DFT results

| Formula | Symmetry | System | Functional | Remark | Result |
|---|---|---|---|---|---|
| orthorhombic CdZnSSe | Pmm2 | +3.6% uniaxial strain along [010] | r2SCAN | - | hole mass (harmonic mean over directions) 0.331 m_e |
| orthorhombic ReFePt2 | Pmmm | on the lattice of MnFePt2 | PBEsol | - | magnetic moment 0.00 μB per atom |
| LiCuBr2 | - | 2D slab, -0.5% uniaxial strain in its plane, at right angles to a shortest lattice vector | PBE | - | mean distance to the nearest neighbour 2.519 Å; height between the outermost atoms 2.806 Å; shortest distance from Cu to its first shell of neighbours 2.519 Å; longest distance from Cu to its first shell of neighbours 2.521 Å |
| monoclinic Ge4S2SeTe | Pm | - | LDA | without LO-TO splitting | highest zone-center phonon 281 cm⁻¹ |
| MnFe3 | C2/m | - | PW91 | doubtful: it includes the strain energy of another functional's geometry | formation energy 0.04 eV per atom |
| rhombohedral InGaSSe | R3m | - | PBEsol+D3(BJ) | doubtful: it includes the strain energy of another functional's geometry | formation energy -0.55 eV per atom |
| trigonal NbWSSe3 | P3m1 | - | r2SCAN | - | density of states within about 0.2 eV of the Fermi level 0.433 states/eV per atom |
| In4AlGaSe3S3 | Cm | +1% biaxial strain in the (001) plane | PBE+D3(BJ) | - | lattice constant a 11.40 Å; lattice constant b 3.942 Å; lattice constant c 13.47 Å; density 5.216 g/cm³; mean distance to the nearest neighbour 2.550 Å; shortest distance from Se to its first shell of neighbours 2.647 Å |
| rhombohedral TaCr4C5 | R-3m | - | PET-OMat-S (machine-learned potential) | - | shear modulus (Hill average) 137.4 GPa; Young's modulus (Hill average) 343.0 GPa; elastic constant C11 394.8 GPa; elastic constant C12 117.6 GPa; elastic constant C13 162.5 GPa; elastic constant C33 369.7 GPa |
| InSn | Cmme | at 0.5 GPa | PBE | without LO-TO splitting | highest zone-center phonon 87 cm⁻¹ |
| hexagonal WMoS4 | P-6m2 | - | LDA | - | elastic constant C33 55.03 GPa; elastic constant C44 21.12 GPa; Poisson's ratio (Hill average) 0.198 |
| trigonal Hf4NbTa5Si6 | P3 | - | PBEsol | - | volume 16.7 Å³ per atom |
| HgZn3S2Se2 | Pmm2 | - | PET-MAD-S 1.6+D3(BJ) (machine-learned potential) | - | volume 22.3 Å³ per atom |
| tetragonal Al3InN4 | I4/mmm | +1.2% uniaxial strain along [001] | r2SCAN | - | theoretical band gap 2.88 eV |
| tetragonal Ni3Hg2Ga | P4/mmm | - | PBEsol | - | density of states within about 0.2 eV of the Fermi level 0.519 states/eV per atom |
| orthorhombic MgGa2GeN4 | Pmm2 | +2% biaxial strain in the (001) plane, other dimensions held | PET-MAD-S 1.6 (machine-learned potential) | - | energy relative to the unstrained cell 10.30 meV/atom; mean in-plane stress, positive in tension 6.768 GPa |